First-principles data

Q: What does PET-OMat-S (machine-learned potential) give for the W-Zn compound WZn12 (Im-3, #204)?
A: The enthalpy of formation is 0.1 eV atom⁻¹.

Task: estimate the LDA result for lead tin sulfide (Pb2SnS3) (I4/mmm, #139) (remark: doubtful: it includes the strain energy of another functional's geometry).
Answer: enthalpy of formation -0.5 eV atom⁻¹